Simulation summary

When monoclinic thallium tetrafluoroaluminate (No. 15) is calculated with DFT (r2SCAN), the mean electron effective mass is 0.85 m_e.
We ran r2SCAN+rVV10 on orthorhombic SSeSn (No. 31) and found that its mean electron effective mass is 0.36 m_e.
We ran r2SCAN+rVV10 on triclinic C<sub>4</sub>H<sub>20</sub>B<sub>6</sub>N<sub>2</sub>O<sub>14</sub> (No. 2) and found that its mean electron effective mass is 0.72 m_e.
When K3Cr4O12(PO4) (Cc) is calculated with DFT (r2SCAN), the mean electron effective mass is 21.00 m_e.
We ran DFT (r2SCAN) on hexagonal As<sub>3</sub>GdZn<sub>3</sub> (No. 194) and found that its mean electron effective mass is 0.54 m_e.
When orthorhombic CaGaLuO<sub>4</sub> (No. 62) is calculated with DFT (r2SCAN), the mean electron effective mass is 0.43 m_e.
We ran DFT (r2SCAN) on orthorhombic gold sesquioxide (No. 43) and found that its mean electron effective mass is 1.00 m_e.
We ran DFT (r2SCAN) on cubic NaRb<sub>7</sub>Si<sub>8</sub> (No. 205) and found that its mean electron effective mass is 1.30 m_e.
When KAgMnBr4 (P21/m) is calculated with r2SCAN+U+rVV10, the mean electron effective mass is 0.38 m_e.
We ran DFT (r2SCAN) on monoclinic BaNb<sub>2</sub>O<sub>8</sub>Sn (No. 12) and found that its mean electron effective mass is 2.80 m_e.
When RaFe2Se3 (Pm) is calculated with r2SCAN+rVV10, the mean electron effective mass is 8.40 m_e.
We ran r2SCAN+rVV10 on RaSrS2 (R-3m) and found that its mean electron effective mass is 0.44 m_e.
When triclinic C<sub>11</sub>H<sub>15</sub>N<sub>3</sub>OS (No. 2) is calculated with r2SCAN+rVV10, the mean electron effective mass is 3.70 m_e.
We ran r2SCAN+U on orthorhombic ferrous sulphite (No. 62) and found that its mean electron effective mass is 5.80 m_e.
We ran DFT (r2SCAN) on cubic Cl<sub>15</sub>CoHf<sub>6</sub> (No. 229) and found that its mean electron effective mass is 1.30 m_e.
We ran DFT (r2SCAN) on cubic F<sub>6</sub>K<sub>2</sub>NaRh (No. 225) and found that its mean electron effective mass is 2.50 m_e.
We ran DFT (r2SCAN) on orthorhombic Ho<sub>2</sub>O<sub>4</sub>SeSi (No. 57) and found that its mean electron effective mass is 1.50 m_e.
When monoclinic AsCl<sub>2</sub>F<sub>6</sub>Rb<sub>3</sub> (No. 12) is calculated with DFT (r2SCAN), the mean electron effective mass is 1.10 m_e.
We ran DFT (r2SCAN) on RbBa3SbO6 (R-3c) and found that its mean electron effective mass is 0.44 m_e.
When orthorhombic AsCuPtS<sub>2</sub> (No. 36) is calculated with HSE06+SOC, the mean electron effective mass is 0.36 m_e.
We ran r2SCAN+U on Sr2VO4 (Pna21) and found that its mean electron effective mass is 12.00 m_e.
We ran DFT (r2SCAN) on rhombohedral O<sub>6</sub>PbSrTl<sub>2</sub> (No. 146) and found that its mean electron effective mass is 0.20 m_e.
We ran r2SCAN+rVV10 on tetragonal BeIn<sub>2</sub>Se<sub>4</sub> (No. 121) and found that its mean electron effective mass is 0.17 m_e.
When trigonal Br<sub>6</sub>Li<sub>2</sub>Pa (No. 162) is calculated with r2SCAN+rVV10, the mean electron effective mass is 17.00 m_e.